DFT results

Crystal  Space group  Case  Functional  Remark  Result
Ga3P2As  I-4m2  (100) surface, 7.8 Å film  vdW-DF-C09  doubtful: it includes the strain energy of another functional's geometry  specific surface energy 0.94 J/m²
WMoS$_{4}$  -  Se incorporated on the S sublattice (Se$_\text{S}$) (next to 1 Mo and 2 W) in a sheet, 1 in 24  PBE  doubtful  E$_{vac}$ − E$_{CBM}$ 3.81 eV
PtSSe  P-3m1  Bi incorporated on the Pt sublattice (Bi$_\text{Pt}$), 1 in 8  PBE  -  density of states within about 0.4 eV of the Fermi energy 0.258 states/eV per atom
wurtzite SiGe  P63mc  Ga substituting for Si, 5.56% Ga  PBEsol  -  a-axis lattice constant 3.919 angstrom; length of lattice vector c 6.465 angstrom; average nearest-neighbor distance at the 4-coordinate dopant site 2.431 angstrom; ΔV/V (per-atom volumes) 0.338 %